DFT results

When the decomposition of surface-bound Ta(CH3)F4 to surface-bound TaF4 and CH3 on aluminum-terminated Al3Ta(110) is calculated with rev-vdW-DF2, the r(Ta···C) of the scissile bond in the transition structure is 3.23 Å, the transition-state imaginary-mode wavenumber with immobile slab atoms, sign dropped is 17 cm⁻¹, the net atomic Bader charges summed over the adsorbate in the transition state is -2.27 e and the ZPE difference between transition state and initial state is -0.01 eV.